crystal	case	functional	remark	reaction energy of ligand uptake [eV]
CuCl(110)	reaction Cu* + dmpe(g) → Cu(dmpe)* (dmpe = 1,2-bis(dimethylphosphino)ethane) at a top Cu atom (originally bonded to 3 Cl), 1.60 nm² cell	ωB97M-V//r²SCAN+rVV10	not checked against measurements; the whole slab distorted, so it may not be the real surface	-2.60